At the PET-OMat-S (machine-learned potential) level, HfMoTaW (P4mm, tetragonal) shows a cell volume per atom of 17.7 Å3/atom.

According to vdW-DF3-opt2, ordered In0.5Al0.5N (Pmn21, orthorhombic) has a cell volume per atom of 13.0 Å3/atom.